Al(C2H5)2(EtCp) adsorbed on Al-terminated NiAl(100) by detailed balance with unit sticking on optB88-vdW//rev-vdW-DF2 (remark: the same calculation in rev-vdW-DF2 missed its lab check on binding energies; an adsorbate's ring lies on the surface, and has nearly left its metal; some starts fell apart, so it may be short-lived) → log10(k_des/s⁻¹) at 200 °C -11.7, log10(k_des/s⁻¹) at 300 °C -6.0, log10(k_des/s⁻¹) at 400 °C -2.1
SiF3I adsorbed on Si-terminated ZrSi2(021) (c < a < b) by detailed balance with unit sticking on optB88-vdW//rev-vdW-DF2 (remark: the same calculation in rev-vdW-DF2 missed its lab check on binding energies) → log10(k_des/s⁻¹) at 200 °C 11.7, log10(k_des/s⁻¹) at 300 °C 12.4, log10(k_des/s⁻¹) at 400 °C 12.8
CH3CH2CHCH2(ads) on Ir(100) by detailed balance with unit sticking on rev-vdW-DF2 (remark: this method missed its lab check on binding energies) → log10(k_des/s⁻¹) at 200 °C -0.9, log10(k_des/s⁻¹) at 300 °C 2.3, log10(k_des/s⁻¹) at 400 °C 4.5